compound & space group & system & method & average nearest-neighbour interatomic distance [angstrom] & separation of the film's two opposite outermost atomic planes [angstrom] & smallest interatomic separation [angstrom] \\
\hline
NiRuGeSi(001) surface & P2$_1$, monoclinic & 14.1 Å film & GGA-PBEsol & 2.369 & 13.22 & 2.273 \\
TiSi & Cmmm & (100) surface, 10.9 Å film & GGA-PBE & 2.622 & 9.133 & 2.592 \\